HfZrO4 [Pc], Y on Zr's site, polar orthorhombic phase, Hf and Zr in alternate (001) planes, charge +1, spin 1, about C1 symmetry, nucleus: Zr with 7 O at 2.08 to 2.19 Å, 2.13 Å from the atom with the most spin / r²SCAN on HSE06 geometries (remark: a lower, rearranged state exists; the isotropic part is numerically unsure by about 3 MHz; the isotropic part lacks core polarization; in a test radical the isotropic part was over 25% off the all-electron value) / ⁹¹Zr isotropic hyperfine coupling constant: 6.97 MHz